Calculated properties

Task: estimate the LDA result for Ru$_{2}$CoPd in P4/mmm (keeping the Fe$_{2}$CoPd lattice) (remark: doubtful).
Answer: net moment 0.3 μB/atom

Task: estimate the PBEsol result for PbFe2ZrO6 in R3.
Answer: largest spin moment on one atom 3.704 μB

Q: What does EAM (force field) give for Ni$_{2}$CuAl$_{3}$ in Pm (under biaxial strain of +0.75% in the (100) plane) (remark: doubtful: it relaxed to a cell whose proportions differ from the given one's by over 8%)?
A: The energy relative to the unstrained cell is 0.602 meV/atom and the mean in-plane stress, positive in tension is 0.928 GPa.

Q: What does r²SCAN give for GaIn2AsSb2 in Imm2?
A: The density is 5.563 g/cm³, the mean distance to the nearest neighbour is 2.622 Å, the lattice constant a is 4.421 Å, the lattice constant b is 13.33 Å, the lattice constant c is 6.257 Å and the mean distance from the In site to its 4 nearest neighbours is 2.773 Å.

Task: estimate the BLYP result for HfZrO4 in Pmmn (+3% uniaxial strain along [010]).
Answer: volume 12 Å³/atom

Task: estimate the TPSS result for Se in C2/m.
Answer: mean Fermi velocity 5.525 10⁵ m/s

Q: What does LDA give for PtAl$_{7}$ in Pmmm?
A: The density of states within about 0.2 eV of the Fermi level is 0.333 states/eV per atom.

Task: estimate the r²SCAN result for MgZn$_{2}$Te$_{3}$ in Imm2 (under biaxial strain of +1% in the (001) plane).
Answer: hole mass (harmonic mean over directions) 0.297 m_e, energy relative to the unstrained cell 1.045 meV/atom and mean in-plane stress, positive in tension 0.546 GPa